Within HSE06, aluminum on gallium's site with extra fluorine near the interface of amorphous SiO₂ on amorphous InGaZnO₄, model 2 (4.1 Å deep in a-InGaZnO₄, measured from interface 1) (remark: one site in one model; a metastable level; the glass itself may hold the carrier; includes a wider rearrangement of the stack; involves a charge at which the stack's own anions bond to each other; this method missed its lab check) is found to have a defect level (+1/0) above EV of a-InGaZnO₄ of 1.75 eV.